Compound & Space group & System & Functional & Remark & Result \\
\hline
TaCsP2O8 & C2/m, No. 12 & neutral missing Cs atom, 48-atom cell & DD-RSH-CAM & doubtful & total spin magnetic moment of the cell 1 μ_B \\
Al6GaAs6Sb & R3m, No. 160 & neutral Ga-on-As antisite defect (site 6 of 6), 42-atom cell & DFT-HSE06 & doubtful: the moment doesn't fit the electron count, so bands are partly filled on this k-mesh & calculated largest energy gap near the Fermi level 0.312 eV; calculated gap between the highest occupied and lowest unoccupied levels 0.000 eV; total spin magnetic moment of the cell 1 μ_B; highest spin moment of any atom 0.105 μ_B \\